First-principles data

r2SCAN+rVV10 predicts that the reaction Si-N + HF → Si-F + H-N of one molecule with one Si-N bond in amorphous Si2N2O (at one 1.75 Å bond picked as typical, with the attacked Si bonded to 4 N, and the leaving N to 3 Si at angles of 109° and 121° to the bond, in the product) (remark: a learned potential made the glass; the attacked bond doesn't fully break) has a distance from the attacked Si to the leaving N of 1.95 Å, a distance from the attacked Si to the molecule's F of 1.63 Å, a distance from the molecule's F to the transferred H of 3.25 Å and a distance from the leaving N to the transferred H of 1.03 Å.
r2SCAN+rVV10 predicts that the reaction Si-N + NH3 → Si-NH2 + H-N of one molecule with one Si-N bond in silicon-rich amorphous SiN:H network in which H makes up 13% of the atoms (Si52N56H16 cell) (at one 1.83 Å bond picked for a low product, with the attacked Si bonded to 3 N and 1 Si, and the leaving N to 3 Si at angles of 114° and 125° to the bond, in the product) (remark: the glass is a bond-switching model) has a distance from the attacked Si to the leaving N of 3.03 Å, a distance from the attacked Si to the molecule's N of 1.71 Å, a distance from the molecule's N to the transferred H of 3.38 Å and a distance from the leaving N to the transferred H of 1.03 Å.